Computed values

transition-state theory on HSE06-D3(BJ)//r²SCAN+rVV10 gives the reaction O-H* + AsCl3 → O-AsCl2* + HCl (first ligand exchange) on OH-terminated α-cristobalite SiO2(101) with 4.9 OH nm⁻² as single silanols (periodic cell with a 1.63 nm² cross section) (remark: r2SCAN+rVV10 missed its lab check on barriers) a log10 of the rate constant of crossing the barrier in s⁻¹ (from the adsorbed state, 300 °C) of 3.2 and a log10 of the rate constant of crossing the barrier in s⁻¹ (from the adsorbed state, 400 °C) of 4.4.